When the band of the O-H stretch of hydrogen-bonded OH bonded to Si (one mode per cell) at the reacting site after the step O-HfCl3* + MeNH2 → O-HfCl2(NHMe)* + HCl (earlier: HfCl4 binds at O-H and loses Cl as HCl) on low-cristobalite SiO2(101) (single-silanol coverage: 4.9 nm⁻²) (simulation cell of 1.6 nm²) is calculated with rev-vdW-DF2 (remark: the product may have lower forms), the mean bond length ⟨r⟩ of the stretching bonds is 1.009 Å.